DFT results

r2SCAN gives Ni2K2Rb4O5 (P4_2/mnm) a largest local magnetic moment (spin contribution) of 1.370 μ_B.

HSE06 gives TaAlO4 (Cmmm) a theoretical energy gap of 3.43 eV.

MACE-MPA-0 (machine-learned potential) gives PbSb2O6 (R-3m) a compression modulus of 102 GPa.

rev-vdW-DF2 predicts that W2NbTaSe8 (Pmm2) (-0.8% equibiaxial strain in (010)) has a volume per atom of 21.0 Å³ per atom.

PBEsol predicts that a nanosheet of GaSe (constrained to the GaTe lattice) has a hole conductivity effective mass (directional harmonic mean) of 2.234 m_e.

PET-OMAD-S (machine-learned potential) predicts that Ga3InP4 (R3m) (+3% equibiaxial strain in (0001)) has a volume per atom of 22.4 Å³ per atom.

PBE+D3(BJ) gives Mo2W2SSe7 (Pm) an a-axis length of 5.649 Å, a unit-cell parameter b of 3.263 Å, a c lattice constant of 12.70 Å, a density of 8.118 g/cm3, a mean NN distance of 2.499 Å and a cell angle beta (conventional cell) of 90.01 °.

optB88-vdW gives Hg5Se4Te (I-4m2) (ε_[100] = +1%, uniaxial) a volume per atom of 32.5 Å³ per atom.

r2SCAN gives ZnF2 (Pbcn) a heat of formation of -2.59 eV/atom. As measured, ZnF2 (P42/mnm) has a formation enthalpy of -764.4 kJ/mol (298 K, fluorine bomb calorimetry).

PBE gives MgCu2ZnO4 (Pmmm) a DOS near E_F (about ±0.2 eV) of 0.370 states/eV per atom.

PBEsol gives Ag5FCl4 (I4/mmm) (+3% biaxial strain in the (100) plane) an energy difference ΔE with respect to the unstrained lattice of 5.287 meV per atom and a mean in-plane stress σ_∥ (positive = tensile) of 1.435 GPa.

PBE predicts that beta-V2Zn2O7 has a ⟨d_NN⟩ (V site, 4-fold coordination) of 1.730 Å.